Computed values

Formula  Space group  System  Theory  Remark  Result
ZnGaInO4  P2/m, monoclinic  N at the O position, with an ordered cation distribution, O site with local environment 2 Ga + 2 Zn, mean neighbour distance 2.03 Å, net spin moment 2 μB when the charge is +1 and 1 μB when it is 0, in a metastable geometry when it is +1  DFT-HSE06  one charge is never the lowest (negative U)  (0/+1) level relative to the valence band maximum 0.31 eV; (0/+1) level's depth below the conduction band minimum 2.71 eV
amorphous In-Ga-Zn oxide (In:Ga:Zn = 1:1:2)  -  O atom (neighbours Ga at 1.85 Å (which has 3 O), Ga at 1.86 Å (4 O), Zn at 1.97 Å (4 O); 3.17 Å from the defect) at an O vacancy (charge +1; the missing O was bonded to 1 Ga and 2 Zn; nearest metals Ga at 1.9 Å, Zn at 2.1 Å, Zn at 2.5 Å, Zn at 3.2 Å and Ga at 3.3 Å)  DFT-r2SCAN  not checked against measurements; a learned potential made the glass; this form is never the stable one in HSE06  isotropic hyperfine interaction constant of the ¹⁷O nucleus -45.4 MHz; ¹⁷O hyperfine tensor eigenvalue closest to zero -34.1 MHz; principal ¹⁷O hyperfine coupling constant of intermediate magnitude -34.5 MHz; largest-magnitude principal value of the ¹⁷O hyperfine tensor -67.6 MHz